Relaxed structures from a DFT study of interstitial O near the interface of amorphous ZrO2 on amorphous Al2O3

They can include metastable forms and reference structures, such as a clean host or a free molecule. Learned potentials proposed many of the starting structures, and made any amorphous part.

A periodic cell (Al104O317Zr80, charge -2), relaxed in HSE06:
501
Lattice="11 11 0 -11 11 0 0 0 23.5601" pbc="T T T"
O 0.716 4.518 0.042
Al 3.292 18.139 0.086
O 0.732 15.495 0.153
Zr 0.037 17.539 0.168
O -1.38 3.104 0.349
Zr -0.017 6.478 0.254
Zr 1.128 9.477 0.269
O -4.065 7.226 0.44
O 2.295 11.145 0.446
Zr -6.382 13.248 0.45
Zr 1.084 20.455 0.376
O 3.881 5.333 0.478
O 7.075 7.194 0.499
Zr 4.678 13.221 0.48
O -1.383 14.063 0.515
O -8.701 11.12 0.558
O 3.762 16.434 0.556
Zr -2.897 12.796 0.792
Zr 8.17 12.824 0.945
Zr -6.607 10.004 1.041
Zr 4.428 9.989 1.043
O -1.238 8.032 1.098
Zr 8.021 8.845 1.061
Zr -3.112 8.854 1.063
O -0.941 19.221 1.063
O 1.626 18.561 1.249
O -2.515 10.929 1.345
O -6.665 7.797 1.439
O 8.478 10.871 1.421
O 1.287 7.684 1.455
O 4.308 7.686 1.457
O 0.832 1.873 1.627
O -3.613 5.012 1.581
O 0.902 12.969 1.633
O -3.562 15.944 1.601
O 6.224 9.655 1.747
O -4.792 9.818 1.778
Zr -5.606 5.778 1.891
O -0.909 5.578 2.022
Zr 5.366 5.705 1.961
O 4.165 12.003 1.973
O -6.691 12.067 2.004
O 4.967 14.633 2.018
O -6.016 14.642 2.064
O -0.758 16.812 2.109
Zr -0.303 3.596 2.213
O 0.533 10.022 2.192
Zr 0.025 14.814 2.184
O 0.691 20.816 2.346
O 6.664 12.433 2.509
O -4.074 12.66 2.544
O 3.121 9.774 2.607
O -1.903 2.42 2.698
O -7.742 9.87 2.706
Zr 2.022 11.595 2.733
Zr -8.994 11.582 2.76
Zr -0.356 8.291 2.928
O 1.495 4.166 2.994
O 8.455 8.886 3.126
O -2.537 9.065 3.109
O 1.605 15.302 3.134
Zr -0.312 19.014 3.064
Zr 2.969 7.844 3.246
O -4.294 6.804 3.315
Zr 7.374 10.742 3.325
Zr 3.026 18.912 3.256
Zr -2.642 5.412 3.405
O 3.871 6.038 3.363
Zr -3.633 10.826 3.366
Zr -2.693 16.32 3.404
O 3.979 17.128 3.388
O -4.36 17.633 3.412
Zr -5.851 13.34 3.638
Zr 5.126 13.351 3.635
O -1.506 14.577 3.574
O 1.32 18.04 3.837
O 1.191 7.08 3.893
O -7.769 12.602 4.117
O 3.266 12.56 4.127
O 6.996 14.962 4.133
O -1.284 4.133 4.242
O -4.022 14.947 4.248
O -1.528 7.079 4.311
O -2.01 11.697 4.255
Zr 2.578 4.751 4.432
O -1.583 17.91 4.378
O 6.147 9.64 4.543
O -4.89 9.67 4.495
O 8.834 11.532 4.48
O -10.067 11.679 4.478
O 0.949 11.766 4.453
Zr 2.696 16.018 4.642
O -6.589 14.874 4.744
O 4.428 14.931 4.697
O 0.032 9.102 4.823
Zr -2.485 2.588 4.877
Zr 7.476 7.927 4.924
Zr -3.496 8.007 4.85
O -0.012 19.925 4.925
Zr -2.65 13.498 5.039
O -7.493 8.387 5.141
O 3.504 8.395 5.079
O -4.542 12.494 5.126
O 6.343 12.672 5.254
O 1.701 3.329 5.634
Zr -0.63 10.841 5.561
Zr 10.394 10.756 5.569
O -3.448 6.054 5.658
Zr 0.199 7.19 5.734
O 1.849 14.418 5.683
O -2.402 9.534 5.766
O -3.456 16.998 5.782
O 8.686 9.288 5.854
Zr 5.929 15.688 5.925
O 1.774 5.855 6.036
Zr -8.696 12.384 5.988
Zr 2.301 12.405 5.957
Zr -5.132 15.736 6.03
Zr -0.154 18.153 6.126
Zr -6.194 9.465 6.162
Zr 4.776 9.46 6.183
O 1.565 16.956 6.151
O -0.926 1.931 6.259
O -6.84 11.441 6.308
O 4.107 11.412 6.334
O -0.966 12.933 6.296
O -0.794 16.145 6.303
O 4.127 16.862 6.445
O -3.192 3.607 6.614
O -0.69 5.612 6.638
O 4.343 5.975 6.596
O -4.532 8.328 6.609
O 6.472 8.348 6.687
O -3.254 14.448 6.72
O -9.71 10.857 6.809
O 1.278 10.862 6.771
Zr 0.75 4.181 7.21
O -6.073 14.253 7.225
O 4.889 14.288 7.177
Zr 0.752 15.128 7.226
O 1.097 8.061 7.348
Zr 5.771 12.453 7.354
Zr -2.529 5.373 7.541
Zr -5.218 12.381 7.472
O 1.094 19.112 7.452
Zr 7.804 9.728 7.612
O -1.048 10.45 7.621
O 9.933 10.487 7.633
O -3.206 11.771 7.63
O 7.797 11.821 7.61
Zr -2.463 16.205 7.589
Zr 2.893 17.897 7.624
Zr 2.956 6.875 7.653
Zr -3.134 9.525 7.67
O -1.519 18.189 7.763
O 1.639 2.376 7.921
O -4.586 5.338 7.92
O 5.809 10.401 7.929
O 1.589 13.32 7.926
O -2.172 7.592 7.978
O -7.237 8.734 7.959
O 3.751 8.757 7.957
O -5.163 10.329 7.968
O -4.5 16.242 8.033
Zr -1.419 1.639 8.217
Zr -1.467 12.571 8.266
O -0.94 3.734 8.384
Zr 0.758 9.836 8.43
O -0.971 14.721 8.449
O 1.669 5.438 8.498
O 1.574 16.454 8.532
Zr 0.755 20.868 8.489
O -7.009 11.982 8.902
O 4.022 12.042 8.99
Zr -5.863 15.215 9.049
Zr 5.113 15.257 8.973
O 6.194 13.458 9.169
O -4.83 13.389 9.258
O 4.096 17.078 9.426
O 0.057 0.778 9.507
O 4.141 6.064 9.475
O 8.359 9.224 9.474
Zr -6.671 10.03 9.534
Zr 4.324 10.074 9.544
O 0.016 11.736 9.538
O -2.373 5.568 9.574
O -2.394 16.55 9.625
O -2.544 9.544 9.674
O 3.253 3.644 9.8
O -8.792 10.402 9.839
O 2.2 10.421 9.791
Zr -8.708 12.783 9.771
Zr 2.243 12.778 9.795
O 3.248 14.643 9.763
Zr -1.511 18.411 9.944
Zr -1.604 7.518 9.97
O 0.077 8.693 10.023
O -2.008 2.193 10.1
O -2.054 13.166 10.129
O 0.059 19.713 10.064
O -5.199 8.508 10.171
O 5.769 8.533 10.179
O 2.314 7.405 10.305
O 2.29 18.399 10.339
Zr 2.191 5.341 10.472
Zr 2.176 16.326 10.468
Zr -1.37 4.086 10.598
Zr -1.377 15.037 10.635
O 0.842 3.787 10.652
O -5.221 10.964 10.744
O 5.842 10.974 10.719
O 0.857 14.731 10.667
Zr 5.551 12.927 11.016
O 5.621 15.08 11.022
O -0.393 6.103 11.109
Zr -6.512 7.278 11.085
Zr 4.484 7.304 11.104
O -5.364 15.048 11.083
O -0.35 17.065 11.119
Zr 7.297 9.631 11.191
Zr -5.366 12.904 11.153
Zr -3.745 9.678 11.251
Zr -0.774 0.884 11.435
O -7.31 9.106 11.467
O 3.658 9.141 11.456
Zr -0.825 11.835 11.459
O -7.28 12.639 11.476
O 3.665 12.634 11.487
O -2.621 7.881 11.63
Zr 1.556 8.947 11.555
O -2.537 18.87 11.611
Zr 1.582 19.947 11.577
O 1.311 1.474 11.739
O 1.265 12.429 11.772
O 8.272 11.325 11.895
O -2.804 11.395 11.986
O -2.735 4.479 12.133
O -0.803 2.746 12.249
Al -4.457 4.84 12.249
O 3.261 5.923 12.21
O -4.844 6.571 12.221
O 6.184 6.579 12.206
O -2.729 15.47 12.17
O 3.261 16.906 12.206
O -0.062 10.095 12.302
O -0.825 13.722 12.256
Al -4.448 15.85 12.286
O -0.021 21.136 12.282
Al 0.895 3.207 12.361
Al 0.876 14.173 12.383
Al -0.227 6.294 12.867
Al -8.26 12.244 12.917
Al 2.711 12.22 12.934
O 6.452 13.089 12.85
Al -0.209 17.281 12.887
O 1.144 7.468 13.018
O -4.536 13.137 12.98
O 1.147 18.458 13.039
Al -3.436 18.365 13.12
O 0.676 4.801 13.233
Al -3.479 7.365 13.15
O -4.048 9.121 13.223
O 6.962 9.114 13.155
O 0.662 15.773 13.248
O -8.878 10.486 13.395
O 2.097 10.469 13.419
Al -2.886 12.367 13.547
Al 8.11 12.35 13.459
O 2.212 2.916 13.55
O 2.194 13.889 13.568
O -1.897 6.338 13.696
O -1.881 17.339 13.704
Al 2.751 6.598 13.81
O -6.761 11.663 13.85
O 9.815 11.758 13.838
Al 2.76 17.585 13.809
O 4.216 11.656 13.851
O -1.177 11.753 13.872
O -4.376 4.631 14.015
Al -10.683 10.691 14.043
Al -2.589 4.571 14.105
O 3.56 8.197 14.141
Al 0.309 10.669 14.069
Al -2.578 15.573 14.135
O -4.363 15.658 14.051
O -7.446 8.193 14.153
Al 5.621 12.549 14.344
O -2.362 2.834 14.416
Al -7.428 10.023 14.431
Al 3.572 10.021 14.44
Al -5.384 12.547 14.435
O -2.336 13.843 14.472
O 4.387 5.888 14.671
O 7.024 11.483 14.667
O 4.389 16.877 14.669
Al 1.506 4.083 14.843
Al 6.858 9.716 14.821
O -3.973 11.491 14.752
O -4.235 7.312 14.927
O 6.787 7.335 14.9
Al -4.152 9.723 14.876
Al 1.521 15.065 14.861
O 0.842 1.204 15.067
Al -0.799 2.126 15.068
O 0.848 12.178 15.108
Al -0.773 13.115 15.11
Al -6.095 7.542 15.196
Al 4.92 7.557 15.181
O 1.944 5.829 15.258
Al -5.583 15.648 15.304
Al 5.42 15.629 15.287
O 1.959 16.809 15.257
O 5.192 9.508 15.424
O -0.202 9.636 15.417
O -0.185 20.653 15.389
O -0.188 3.832 15.493
O -5.828 9.508 15.453
O 5.239 13.83 15.521
O -0.164 14.816 15.525
O -5.783 13.859 15.558
O 8.23 9.192 15.807
O -2.786 9.178 15.853
O -2.586 5.212 15.959
O -7.971 10.776 15.951
O 3.04 10.752 15.977
O -2.565 16.216 15.974
Al -2.809 7.303 16.091
Al -2.784 18.316 16.065
O 2.365 3.183 16.169
Al -8.831 12.325 16.215
Al 2.185 12.307 16.24
O 2.391 14.16 16.182
O -1.036 7.082 16.399
O -1.015 18.088 16.379
Al 9.323 10.428 16.527
O -1.388 12.211 16.506
O 9.617 12.229 16.483
Al -0.788 5.178 16.613
Al -1.683 10.414 16.559
Al -0.767 16.181 16.619
Al 0.038 8.455 16.708
Al 0.055 19.466 16.677
O 4.355 7.401 16.847
O -6.679 7.372 16.858
Al 2.204 6.235 16.997
O 5.843 15.879 17.047
Al 2.238 17.232 16.996
O -5.145 15.907 17.058
Al -6.66 10.301 17.154
Al 4.344 10.29 17.183
Al -5.517 13.428 17.316
Al 5.489 13.415 17.294
O 1.618 18.911 17.332
O 1.608 7.91 17.364
O 5.257 11.746 17.41
O -5.744 11.758 17.374
Al -3.374 4.647 17.494
O 7.232 13.841 17.524
O -3.771 13.852 17.541
Al -3.364 15.661 17.509
O 0.671 5.51 17.564
O 0.694 16.502 17.554
O -3.652 7.155 17.679
Al -2.516 12.649 17.75
Al 8.499 12.656 17.746
O -3.618 18.165 17.663
O -0.652 9.702 17.839
O -2.997 10.97 17.819
O 8.014 10.978 17.79
O -0.653 20.708 17.806
O -8.554 12.528 17.922
Al 2.517 3.368 17.957
Al -5.391 7.628 18.005
Al 5.645 7.638 17.985
O 2.442 12.514 17.95
Al 2.527 14.36 17.974
O -1.458 4.347 18.09
O 3.16 5.184 18.055
O -1.441 15.354 18.109
O 3.17 16.163 18.065
O -5.458 9.359 18.189
O 5.562 9.362 18.208
O 2.976 10.043 18.424
O -8.022 10.057 18.384
O -6.629 14.174 18.547
Al 4.866 4.991 18.605
O 4.384 14.149 18.552
Al 4.88 15.965 18.622
Al 2.107 8.642 18.908
Al -4.105 10.209 18.913
Al 6.919 10.235 18.906
Al 2.125 19.649 18.868
O 1.145 3.546 19.128
O 1.142 14.534 19.138
Al 0.117 5.047 19.243
O -3.409 5.104 19.234
Al 0.124 16.044 19.233
O -1.885 2.036 19.321
O -5.715 6.573 19.347
O 5.314 6.585 19.327
O -1.879 13.032 19.315
O -3.393 16.118 19.252
Al -8.336 11.491 19.428
Al -2.957 17.954 19.429
Al -0.331 21.363 19.429
Al -3.006 6.931 19.457
Al -0.33 10.363 19.46
Al 2.669 11.492 19.457
O -1.23 17.798 19.643
O -1.273 6.832 19.685
O -3.352 8.818 19.706
O 7.718 8.846 19.672
O -10.157 11.611 19.727
Al -2.225 3.815 19.753
O 0.843 11.61 19.779
Al -2.208 14.815 19.769
O 0.66 19.963 19.825
O 0.648 8.956 19.878
O 3.02 7.908 20.203
O 1.127 17.208 20.187
O 3.021 18.912 20.164
O 1.091 6.215 20.251
O -4.346 11.409 20.262
O 6.698 11.418 20.276
Al 0.979 2.287 20.361
O -8.266 13 20.427
Al 0.982 13.3 20.392
O -5.705 15.429 20.411
O 5.307 15.417 20.418
O 2.739 12.997 20.464
O -1.604 10.758 20.583
O 9.435 10.775 20.588
Al -7.066 14.227 20.587
Al 3.967 14.207 20.608
Al 0.017 18.525 20.605
O -0.778 4.22 20.7
Al -0.029 7.53 20.674
Al -2.777 12.256 20.693
Al 8.257 12.276 20.746
O -0.771 15.195 20.75
O -7.297 10.629 20.755
O 3.744 10.639 20.772
O -3.229 14.005 20.994
O 7.795 14.025 21.023
Al 2.695 17.299 21.018
Al 5.777 6.054 21.099
Al 2.665 6.309 21.056
O -3.708 17.971 21.126
Al -5.309 6.045 21.163
O -3.772 6.933 21.154
O 2.949 4.536 21.367
Al -3.812 8.661 21.405
Al 7.268 8.698 21.375
Al -7.072 8.871 21.379
Al 3.984 8.894 21.354
Al -5.773 11.28 21.443
O 2.973 15.519 21.361
Al 5.282 11.282 21.46
O 5.679 9.362 21.638
O -5.977 13.224 21.586
O 5.057 13.213 21.624
O -5.381 9.367 21.675
Al -4.653 14.436 21.825
O -6.694 6.944 21.921
O 4.403 6.937 21.882
Al 6.386 14.419 21.894
O 0.459 2.387 22.053
O 0.463 13.402 22.107
Al -1.579 10.603 22.348
Al 9.475 10.639 22.348
O 0.045 19.029 22.305
O 0.065 8.035 22.381
Al -0.642 3.866 22.493
O -2.598 12.022 22.466
O 8.451 12.026 22.517
O -4.556 16.054 22.503
O -4.637 5.042 22.563
O -2.7 9.273 22.615
O 8.379 9.273 22.608
Al -0.655 14.834 22.572
O 1.95 17.341 22.672
O 2.046 6.415 22.78
O -1.627 5.541 22.89
O -7.912 8.917 23.034
O -0.017 10.873 23.026
O -1.588 16.473 22.959
Al 2.482 4.539 23.143
O 3.193 8.883 23.051
Al 2.513 15.556 23.135
O 0.027 21.928 23.069
O 5.112 11.316 23.244
O -5.95 11.36 23.224
O 2.756 2.763 23.446
O 2.816 13.793 23.44
Al 1.247 1.527 23.472
Al -3.288 5.703 23.509
Al 3.567 7.063 23.506
Al 1.345 12.599 23.478
O -4.46 13.715 23.495
O 6.591 13.693 23.548
Al -3.261 16.658 23.528
